r2SCAN+rVV10 shifted to the HSE06 gap run on C9H8INO2S (space group P-1) finished: energy at which direct absorption first reaches 1 per micrometre = 3.76 eV, theoretical absorption onset energy minus bandgap = 0.18 eV, energy at which direct absorption first reaches 10 per micrometre = 3.77 eV, α_dir(589 nm) = 0.00 per μm, ideal PCE at 0.5 μm absorber thickness (direct transitions only) = 0.4 %
r2SCAN meta-GGA run on TmRh2Si2 (space group I4/mmm) finished: mean Bader basin volume V_Bader of Tm = 14.7 Å³, mean Bader basin volume V_Bader of Rh = 18.6 Å³, mean Bader basin volume V_Bader of Si = 13.8 Å³